Computed values

Cu(111) (clean surface), ordered monolayer of the thiol C18H38S (R-SH → RS* + ½ H2, R = octadecyl), molecular coverage 3.64 nm⁻², 1 per periodic cell by BEEF-vdW on rev-vdW-DF2 geometries (remark: this kind of calculation missed its lab check; without the metal adatoms that real thiolates bind; such changes were mostly too negative) → work-function modification Δϕ due to the coating -0.87 eV